[HSE06 on a learned potential's paths] ordered LiTa₀.₂₅Nb₀.₇₅O₃ [R3], Li vacancy (Va_Li) diffusion, ion charge: 1, path: the easiest: migration barrier Em = 1.19 eV
[r²SCAN on a learned potential's paths] vanadium (V) [Im-3m], interstitial vanadium diffusion, path: the easiest: migration barrier Em = 0.00 eV
[r²SCAN with HSE06 band edges] BaZn2(AsO4)2 [P21/c], Cr on Zn's site, site 4e at 0.08 0.69 0.06, in the growth that favours it most (remark: further charges may be stable): defect formation energy ΔHD,q (q = +4, EF = EV) = -2.77 eV, defect formation energy ΔHD,q (q = +3, EF = EV) = -3.32 eV, defect formation energy ΔHD,q (q = +2, EF = EV) = -3.25 eV, defect formation energy ΔHD,q (q = +1, EF = EV) = -1.24 eV, defect formation energy ΔHD,q (q = 0, EF = EV) = 2.29 eV, defect formation energy ΔHD,q (q = -1, EF = EV) = 6.37 eV
[r²SCAN with HSE06 band edges] LuY3O6 [C2], Lu vacancy, site 2a at 0 0.5 0: no. of unpaired e⁻ (charge -2) = 1, no. of unpaired e⁻ (charge -3) = 0.00
[r²SCAN] FeSc2S4 [Fd-3m], (110) surface, ending in half a plane of ScS2 over FeScS2: surface energy γ = 0.84 J/m2
[r²SCAN] monobasic lead sulfate (Pb₂O(SO₄)) [C2/m], (001) facet, top layer O, then S, from the bulk band edges: VBM depth below vacuum = 7.49 eV
[HSE06] aluminum monoselenide (AlSe) [P-6m2]: calculated electronic band gap of a single layer = 2.68 eV
[r²SCAN with HSE06 band edges] gudmundite (FeSbS), substitutional O impurity at the S site, in the growth that favours it most: formation energy with the Fermi level at midgap = 1.91 eV
[r²SCAN] Ta₅GeB₂ [I4/mcm], neutral vacant B site, B-rich: energy of formation with atoms fixed at their unrelaxed positions = 3.92 eV, change in net magnetic moment = 0.0 μ_B
[HSE06] baddeleyite-type TiO2 [P21/c], (100) surface, ending in O over Ti, from the bulk band edges: conduction band minimum below the vacuum level = 4.91 eV [observed: TiO2 (rutile, P42/mnm): electron affinity = 4 eV (single crystal, derived from Au barrier height, assuming effective mass 9 m0, Au Schottky barrier)]
[HSE06] ammonium heptafluoroprotactinate ((NH₄)₂PaF₇) [P2₁/c], (100) facet, top layer H, then a half layer of H₂F₂ and N, from the bulk band edges: VBM depth below vacuum = 9.44 eV
[r²SCAN] WFeB [Pnma], dilute Cu solute (remark: it replaces Fe; with a chemical potential of 0.0 eV for the replaced atom): solution enthalpy referenced to the pure solute element = 0.94 eV